At the PET-MAD-S 1.6 (machine-learned potential) level, triclinic Zn₃HgW₂O₈ [P1] (under uniaxial strain of +2.4% in the [001] direction, other dimensions fixed) shows a strain energy of 1.997 meV per atom and a uniaxial stress (tension positive) of 1.784 GPa.